According to PET-OMat-S (machine-learned potential), ordered Hf0.25Zr0.75Mn2 (P3m1, #156) has a polycrystalline shear wave velocity of 1.991 km/s and a Debye temperature from elastic constants of 276.2 K.

According to HSE03, a two-dimensional structure of GeSb2SeTe3 (R3m, #160) (1L) (remark: doubtful) has an ionization potential of 4.45 eV.

According to GGA-PBE, NiCuSe2S2(110) (P2/m, #10) (11.6 Å thick) has a near-Fermi-level density of states (DOS, window half-width ≈ 0.2 eV) of 0.584 states/eV per atom.

At the GGA-PBEsol level, L11 NiCu shows a mean atomic volume of 10.7 Å^3/atom.

At the r²SCAN level, SnGeSiN4 (P2_1/m, #11) (remark: doubtful) shows a ΔEf of -0.35 eV/atom.

At the HSE level, a two-dimensional structure of HfSeTe (remark: doubtful) shows an EA of 4.66 eV.

At the GGA-PBE level, the (001) surface of Ag2CO3 (P21/m) (4.9 Å film) (remark: doubtful: it includes the strain energy of another functional's geometry) shows a surface energy γ of 0.36 J/m².

According to GGA-PBEsol, ordered Mg0.8Zn0.2O(100) (C2/m, #12) (8.6 Å thick) has an ionization potential of 4.37 eV.

At the HSEsol level, alpha-cristobalite SiO2 shows a theoretical largest spacing between adjacent energy levels near the Fermi level of 7.283 eV and a theoretical gap between the highest occupied and lowest unoccupied levels of 7.283 eV. As measured, SiO2 (phase not stated) has a band gap of 9.0 eV (indirect).

According to r²SCAN, the (0001) surface of beta-Sn3N4 (P63/m) (5.2 Å film) (remark: doubtful: it includes the strain energy of another functional's geometry) has a surface energy γ of 1.87 J/m².

According to MACE-MPA-0 (machine-learned potential), Ga3AsSb2(110) (Cmc2_1, #36) (4.1 Å thick) has a surface energy γ of 0.38 J/m².

According to GGA-PBEsol, InGaAl2PAs3 (Amm2) has a B0 of 69 GPa.